Simulation summary

PbY8Sc7O32 (space group Pm, #6)
functional: DFT (r2SCAN)
formation energy from the elements: -3.00 eV per atom

Pb4Ba8O15 (space group P4mm, #99), spin polarisation off
functional: hybrid DFT (HSE06)
formation energy from the elements: -1.96 eV per atom

V2WO8 (space group Cmcm)
functional: r²SCAN+rVV10
formation energy from the elements: -2.31 eV per atom

HfScN2 (space group P63/mmc, #194)
functional: DFT (r2SCAN)
formation energy from the elements: -2.04 eV per atom